DFT results

PET-OMat-S (machine-learned potential) gives Zr₄WGe₃ [I4/mcm] a Hill shear modulus of 61.57 GPa, a VRH-averaged elastic modulus E of 161.2 GPa, an elastic constant C11 of 251.7 GPa, an elastic constant C12 of 102.0 GPa, an elastic constant C13 of 71.51 GPa and an elastic constant C33 of 271.7 GPa.
MACE-MPA-0 (machine-learned potential) predicts that ordered Sc₂In₀.₅Al₀.₅ [P-6m2] has a Hill shear modulus of 47.14 GPa, a VRH-averaged elastic modulus E of 114.9 GPa, an elastic constant C11 of 128.0 GPa, an elastic constant C12 of 45.45 GPa, an elastic constant C13 of 32.51 GPa and an elastic constant C33 of 136.2 GPa.
r2SCAN predicts that VNi12Ga3 [P4/mmm] (remark: doubtful) has a Hill shear modulus of 100.2 GPa, a VRH-averaged elastic modulus E of 259.8 GPa, an elastic constant C11 of 298.7 GPa, an elastic constant C12 of 167.6 GPa, an elastic constant C13 of 172.5 GPa and an elastic constant C33 of 290.8 GPa.
PET-MAD-S 1.6 (machine-learned potential) predicts that AgTeCl₂F₄ [I4/mmm] has a Hill shear modulus of 10.40 GPa, a VRH-averaged elastic modulus E of 28.81 GPa, an ω_max(Γ) of the simulation cell of 472.7 cm⁻¹ and a Poisson's ratio νH in the Hill approximation of 0.385.
PET-OMat-S (machine-learned potential) predicts that MgMnIn₄Se₃S₅ [Cm] has a Hill shear modulus of 20.96 GPa, a VRH-averaged elastic modulus E of 56.02 GPa, an ω_max(Γ) of the simulation cell of 325.6 cm⁻¹, a mixing energy relative to MgMnIn₄S₈ and MgMnIn₄Se₈ in the R3m structure of 12.38 meV atom⁻¹, a Poisson's ratio νH in the Hill approximation of 0.336 and a longitudinal wave speed cL in a polycrystal of 4.300 km s⁻¹.
PET-OMAD-S (machine-learned potential) predicts that ZrRh₈Sb₂ [Immm] has a Hill shear modulus of 65.54 GPa, a VRH-averaged elastic modulus E of 176.3 GPa, a Poisson's ratio νH in the Hill approximation of 0.345, a longitudinal wave speed cL in a polycrystal of 5.005 km s⁻¹, a polycrystalline transverse sound velocity of 2.436 km s⁻¹ and a Debye temperature ΘD from the average sound velocity of 324.5 K.
PET-OMat-S (machine-learned potential) predicts that Fe₅PtPdNi₃ [P4mm] has a Hill shear modulus of 91.97 GPa, a VRH-averaged elastic modulus E of 226.2 GPa, an elastic constant C11 of 301.8 GPa, an elastic constant C12 of 11.35 GPa, an elastic constant C13 of 100.9 GPa and an elastic constant C33 of 224.8 GPa.
HSE06 predicts that Li₆Ac₂AsP₃ [Cm] has a Hill shear modulus of 42.10 GPa, a VRH-averaged elastic modulus E of 100.8 GPa, a mixing energy relative to Li₃AcP₂ and Li₃AcAs₂ in the P-3m1 structure of 2.236 meV atom⁻¹, a Poisson's ratio νH in the Hill approximation of 0.197, a longitudinal wave speed cL in a polycrystal of 4.831 km s⁻¹ and a polycrystalline transverse sound velocity of 2.968 km s⁻¹.